First-principles data

formula, system, theory, remark, change in vacuum level on adsorption (after minus before) [eV]
amorphous Ta2O5 surface with OH at an areal density of 4.7 nm⁻², "adsorbed product of the step O-H* + Ta(NtBu)(NEt2)3 → O-Ta(NtBu)(NEt2)2* + HNEt2, adsorbed at an areal density of 0.79/nm²", r2SCAN on r2SCAN+rVV10 geometries, "one small patch, and a learned potential made the glass; the surface is metastable, as it has a lower form; the product may have lower forms", 0.19
AlN (0001) face with adsorbed fluorine (F/top-layer Al atomic ratio = 0.75), "intact adsorbed HNMe2, adsorbed at an areal density of 1.00/nm²", r2SCAN on r2SCAN+rVV10 geometries, the slab has an unscreened polarization field; a bond of the surface opens, 0.34
"Si(100)(2×1) with 0.5 ML OH and 0.5 ML H paired on each dimer, with OH confined to one side of the row", "intact adsorbed NMe3, adsorbed at an areal density of 0.85/nm²", r2SCAN on r2SCAN+rVV10 geometries, "the surface is metastable, as it has a lower form", -0.46
OH-terminated anatase TiO2(001) (4.7 terminal OH nm⁻²), "intact adsorbed GaMe3, adsorbed at an areal density of 0.78/nm²", r2SCAN on r2SCAN+rVV10 geometries, the real surface's full reconstruction is left out, 0.04